compound; symmetry; case; functional; theoretical band gap in the presence of spin-orbit coupling [eV]
pyrite FeS2; Pa-3; temperature: 300, carriers: holes, doping: 19; r²SCAN's bands with HSE06's correction to the gap (with spin-orbit coupling); 2.17
tetragonal Li3InAl4Te8; #81; -; HSE06; 1.05
trigonal Tl2TeO3 (thallium tellurite); #143; temperature: 300, carriers: holes, doping: 19; r²SCAN's bands with HSE06's correction to the gap (with spin-orbit coupling); 3.00